r2SCAN predicts that a regular Si-Si bond with added 2 F near the interface of nitrided SiO2 on Si(001) (Si side of interface 1, d = 1.2 Å) (remark: one site in one model; shallow levels aren't counted) has a stable defect charge state q from VBM to CBM of Si of 0.00 e.